Computed values

HISS run on O vacancy near the interface of SiO2 deposited on the polar faces of GaN, 3.0 Å into the amorphous SiO2 from interface 1, the Ga face, (0001), of GaN against SiO2, total charge 0, reaction: among the atoms of Si-Si + a free H atom, a step that breaks Ga-O and forms Si-H (remark: one path at one site in one model; a more direct path may be much lower; a doubtful saddle; no saddle lies above both ends; not checked against measurements) finished: energy of the transition state relative to the neutral site alone and a free H atom = -1.04 eV